Q: What does DFT (PBE) give for Hf2WTiC4 [C2/m]?
A: The a is 10.55 angstrom, the unit-cell parameter b is 3.176 angstrom and the c lattice constant is 5.499 angstrom.

Task: estimate the PBE+D3(BJ) result for a sheet of 1T-HfS2 [P-3m1] (1 layer).
Answer: cleavage energy E_cl 0.4 J/m²

Q: What does DFT (PBEsol) give for cubic rubidium cadmium tribromide [Pm3̄m]?
A: The effective mass of electrons is 0.15 mₑ.

Task: estimate the DFT (PBEsol) result for trigonal Zn₃S₂Se [P3m1].
Answer: mean atomic volume 20 Å³/atom

Q: What does PBEsol+D3(BJ) give for the orthorhombic InGaP₂ (100) surface [Pmn2₁] (thickness t = 6.1 Å) (remark: doubtful: it includes the strain energy of another functional's geometry)?
A: The surface energy is 0.9 J/m².

Q: What does DFT-LDA give for a two-dimensional crystal of alpha-magnesium dichloride (layer number N = 1)?
A: The cleavage energy E_cl is 0.2 J/m².

Q: What does DFT (PBEsol) give for the rocksalt nickel monoxide (001) surface (thickness t = 10.2 Å) (remark: doubtful)?
A: The surface energy is 0.5 J/m².

Q: What does r2SCAN+D3(BJ) give for Se incorporated on the Te sublattice (Se_{Te}) (site 2 of 3) in tsumoite (bismuth monotelluride) (x_Se = 16.7%)?
A: The calculated maximum bandgap in the neighbourhood of the Fermi energy is 0.226 eV and the calculated HOMO-LUMO gap is 0.226 eV.

Q: What does r2SCAN meta-GGA give for the (11-20) surface of Li5TlIn [R3m] (11.4 Å film) (remark: doubtful: it includes the strain energy of another functional's geometry)?
A: The surface energy is 0.7 J/m².

Q: What does DFT (PBEsol) give for C incorporated on the N sublattice (C_{N}) (site 1 of 4) in alpha-trisilicon tetranitride (1 of 16 replaced)?
A: The a is 7.790 angstrom, the c lattice constant is 5.672 angstrom, the average distance from the dopant site to its 3 nearest neighbors is 1.820 angstrom and the change in average atomic volume is 1.425 %.

Task: estimate the MACE-MPA-0 (machine-learned potential) result for orthorhombic Bi₂TaSbO₈ [Immm].
Answer: Hill-averaged shear modulus G_H 59.82 GPa, Hill-averaged Young's modulus 158.3 GPa, max. Γ phonon freq. (computed cell) 719.9 cm^-1, Poisson's ratio ν_H in the Hill approximation 0.323, aggregate compressional wave velocity V_P 5.349 km/s and S-wave velocity of the polycrystalline material 2.734 km/s

Task: estimate the r2SCAN meta-GGA result for the (100) surface of Mg2Hg [Pnma] (9.2 Å film).
Answer: E_vac − E_F 3.5 eV

Q: What does r2SCAN meta-GGA give for tetragonal Sr₂TiSnO₆ [I4/m]?
A: The mean atomic volume is 13 Å³/atom.

Q: What does PBE+D3 give for S incorporated on the Cl sublattice (S_{Cl}) (9-fold site) in orthorhombic BaSrF₂Cl₂ [Imma] (1 of 8 replaced)?
A: The total magnetization of the cell is 1 μB and the maximum spin magnetic moment on a single atom is 0.926 μB.

Task: estimate the SCAN result for the trigonal K₂PtSi₂ (112̄0) surface [P3̄m1] (thickness t = 5.7 Å) (remark: doubtful: the cells may differ in a second way, such as a distortion that only some of them made, so their differences needn't come from the stated change).
Answer: calculated band-gap energy 0.4 eV

Q: What does DFT (PBE) give for monoclinic GeSi₃ [C2/m]?
A: The average distance d_avg from Ge to the 4 nearest atoms is 2.434 angstrom.

Task: estimate the HSE06 hybrid DFT result for trigonal Al₂NP [P3m1] (-2% biaxial strain in the (0001) plane, indexed on the ordered cell).
Answer: calculated HOMO-LUMO gap 0.000 eV

Task: estimate the PBE+D3(BJ) result for a sheet of Ge5SiAsP5 [Cm] (1 layer).
Answer: average nearest-neighbor distance 2.340 angstrom, thickness between the outermost atoms 5.009 angstrom, a 3.626 angstrom and unit-cell parameter b 21.18 angstrom

Q: What does r2SCAN meta-GGA give for the orthorhombic HfPdSi (010) surface [Pnma] (thickness t = 7.7 Å) (remark: doubtful: it includes the strain energy of another functional's geometry)?
A: The surface energy is 2.5 J/m².

Q: What does LAK give for a sheet of Sb2S2BrI?
A: The VBM depth below vacuum is 5.8 eV.

Task: estimate the DFT (PBEsol) result for the tetragonal ScInN₂ (001) surface [I4₁/amd] (thickness t = 6.8 Å).
Answer: surface energy 1.1 J/m²

Task: estimate the AM05 result for trigonal Ru₂Ni [P3̄m1].
Answer: formation energy from the elements 0.2 eV/atom

Task: estimate the DFT (PBEsol) result for orthorhombic Ga₃Al₂P₃As₂ [Imm2].
Answer: a 3.917 angstrom, unit-cell parameter b 3.919 angstrom, c lattice constant 27.65 angstrom, density ρ 3.959 g/cm3, average nearest-neighbor distance 2.385 angstrom and smallest interatomic separation 2.370 angstrom

Task: estimate the DFT (PBEsol) result for cubic CsKTeCl₆ [F4̄3m].
Answer: effective mass of electrons 0.67 mₑ